DFT results

## benzaldehyde adsorbed on Ru(0001), with a quarter layer of O in hcp hollows (2×2), adsorbed as the whole molecule, 0.99 per square nanometre
vdW-DF2 results
remark: not checked against measurements; a bond of the surface opens
E_slab+ads − E_slab − E_ads,free: 0.59 eV

## BuNH2 adsorbed on amorphous SiO2 with 4.1 F per nm², adsorbed as the whole molecule, 0.69 per square nanometre
ωB97M-V//r2SCAN+rVV10 results
remark: not checked against measurements; distant slab atoms move, so it may depend on the cell's size; one small patch, and a learned potential made the glass; the surface is metastable, as it has a lower form
E_slab+ads − E_slab − E_ads,free: -0.97 eV

## GaEt3 adsorbed on amorphous HfO2 with 6.7 OH per nm², coverage 0.84 per nm², intact
ωB97M-V//r2SCAN+rVV10 results
remark: not checked against measurements; one small patch, and a learned potential made the glass
E_slab+ads − E_slab − E_ads,free: -1.47 eV

## SiFI3(ads) on CoSi2(111) with Si termination
rev-vdW-DF2 results
remark: this method missed its lab check
chemisorption or physisorption energy (negative if bound): -0.66 eV
ΔE_form (ref. HF(g), SiH4(g), HI(g), H2(g)): -3.83 eV

## SiH(NMe2)3 adsorbed on fluorinated monoclinic ZrO2(-111), with 18.0 F per nm², coverage 0.75 per nm², intact
RPBE-D3//r2SCAN+rVV10 results
remark: not checked against measurements; the surface is metastable, as it has a lower form
E_slab+ads − E_slab − E_ads,free: -0.69 eV

## O2 on amorphous Al2O3 bearing 7.2 nm⁻² F, adsorbed as the whole molecule, 0.90 per square nanometre
r2SCAN+rVV10 results
remark: not checked against measurements; one small patch, and a learned potential made the glass; the surface is metastable, as it has a lower form
E_slab+ads − E_slab − E_ads,free: -0.28 eV

## SiF3I(ads) on CoSi(100) with Co/Si termination
rev-vdW-DF2 results
remark: this method missed its lab check
chemisorption or physisorption energy (negative if bound): -0.74 eV
ΔE_form (ref. HF(g), SiH4(g), HI(g), H2(g)): -5.16 eV

## NF3 on Si(111) terminated by one H atom per surface Si atom, adsorbed as the whole molecule, 0.87 per square nanometre
r2SCAN+rVV10 results
remark: not checked against measurements; at best metastable, as a reacted form is lower in r2SCAN+rVV10
E_slab+ads − E_slab − E_ads,free: -0.14 eV

## P(OEt)3 adsorbed on bare Cu(111), adsorbed as the whole molecule, 0.67 per square nanometre
rev-vdW-DF2 results
remark: the same calculation in r2SCAN+rVV10 missed its lab check
E_slab+ads − E_slab − E_ads,free: -1.68 eV

## thiophene adsorbed on bare RuAl(110), adsorbed as the whole molecule, 1.00 per square nanometre
r2SCAN+rVV10 results
remark: this method missed its lab check; at best metastable, as a reacted form is lower in r2SCAN+rVV10
E_slab+ads − E_slab − E_ads,free: -2.21 eV

## acetylacetone (enol) adsorbed on diamond(100)-(2×1), with one H on each dimer atom, adsorbed as the whole molecule, 0.99 per square nanometre
r2SCAN+rVV10 results
remark: not checked against measurements
E_slab+ads − E_slab − E_ads,free: -0.51 eV

## W(CO)6* on W(110)
RPBE//rev-vdW-DF2 results
remark: the same calculation in rev-vdW-DF2 missed its lab check
chemisorption or physisorption energy (negative if bound): 0.35 eV
ΔEf [W(s), CH4(g), H2O(g), H2(g) reference]: 12.25 eV

## Hf(NEtMe)4 adsorbed on bare TiN(100), adsorbed as the whole molecule, 0.56 per square nanometre
r2SCAN+rVV10 results
remark: this method missed its lab check
E_slab+ads − E_slab − E_ads,free: -2.81 eV

## CH4(ads) on Al3Ti(110) with Al termination
optB88-vdW//rev-vdW-DF2 results
remark: the same calculation in rev-vdW-DF2 missed its lab check
chemisorption or physisorption energy (negative if bound): -0.16 eV

## SiCl4(ads) on β-Si3N4(10-10), surface termination 4.5 NH2/nm² + 4.5 NH/nm², adsorbed as the whole molecule, 0.76 per square nanometre
RPA+rSE@PBEsol//r2SCAN+rVV10 results
remark: not checked against measurements
E_slab+ads − E_slab − E_ads,free: -0.77 eV

## thiophene adsorbed on bare Mo(110), adsorbed as the whole molecule, 0.89 per square nanometre
r2SCAN+rVV10 results
remark: this method missed its lab check; at best metastable, as a reacted form is lower in r2SCAN+rVV10
E_slab+ads − E_slab − E_ads,free: -2.88 eV

## Al[MeC(NiPr)2]Cl2 adsorbed on AlNi-terminated NiAl(110), iPr-amd: N,N'-diisopropylacetamidinate
RPBE//rev-vdW-DF2 results
remark: the same calculation in rev-vdW-DF2 missed its lab check
chemisorption or physisorption energy (negative if bound): 0.82 eV
formation energy (reference states: Al(s), CH4(g), NH3(g), HCl(g), H2(g)): 5.77 eV

## PH3 on NH2/OH/NH-terminated amorphous Si2N2O (1.7/3.4/3.4 groups per nm²), adsorbed as the whole molecule, 0.85 per square nanometre
ωB97M-V//r2SCAN+rVV10 results
remark: not checked against measurements; one small patch, and a learned potential made the glass; the surface is metastable, as it has a lower form
E_slab+ads − E_slab − E_ads,free: -0.35 eV

## O3 on bare h-La2O3(0001), adsorbed as the whole molecule, 0.83 per square nanometre
HSE06-D3//r2SCAN+rVV10 results
E_slab+ads − E_slab − E_ads,free: -1.05 eV

## atomic F adsorbed on bare tetragonal SrTiO3(001), TiO2-ended, coverage 0.83 per nm²
HSE06-D3//r2SCAN+rVV10 results
remark: not checked against measurements; the program warned about an electronic state; a self-trapped state could be lower; the gap nearly closes, so it's sensitive to the cell and method; the real surface's reconstruction is left out
E_slab+ads − E_slab − E_ads,free: -2.62 eV
adsorption energy relative to ½ F2: -1.85 eV

## thiophene adsorbed on bare θ-TaN(0001), ending in Ta, coverage 1.12 per nm², intact
vdW-DF2 results
remark: the same calculation in r2SCAN+rVV10 missed its lab check; the surface is metastable, as it has a lower form; at best metastable, as a reacted form is lower in r2SCAN+rVV10
E_slab+ads − E_slab − E_ads,free: -1.86 eV

## HfBr4 adsorbed on Co(0001), with a full layer of H in fcc hollows, coverage 1.19 per nm², intact
r2SCAN+rVV10 results
remark: not checked against measurements
E_slab+ads − E_slab − E_ads,free: -0.56 eV

## H2O2-adsorbed hydroxylated anatase TiO2 (001) surface, 4.7 terminal OH groups/nm², adsorbed as the whole molecule, 0.78 per square nanometre
r2SCAN+rVV10 results
remark: not checked against measurements; the real surface's reconstruction is left out
E_slab+ads − E_slab − E_ads,free: -0.77 eV

## GaMe3 adsorbed on hydroxylated β-Ga2O3(010), with 5.8 terminal OH and 5.8 bridging OH per nm², coverage 0.73 per nm², intact
RPBE-D3//r2SCAN+rVV10 results
remark: not checked against measurements
E_slab+ads − E_slab − E_ads,free: -0.84 eV